Simulation summary

hydroxylated monoclinic HfO2(-111), with 2.3 terminal OH, 2.3 bridging OH and 2.3 H2O per nm², surface Hf atom (bonded to 6 O, and to Cl of the adsorbate; 1.9 Å below the adsorbate-free surface's top heavy atom; one of 2 alike) beside reacted SiCl4 (split into Cl3Si (on Hf and O) and Cl (with no bond to the surface)), coverage 0.76 per nm² by PBEsol ΔSCF on r2SCAN+rVV10 geometries (remark: its lab check passed, but had no case like this; other products may be lower; less sure for a transition metal in a compound) → core-level Hf 4f7/2 binding-energy shift (relative to the substrate's own line) 0.24 eV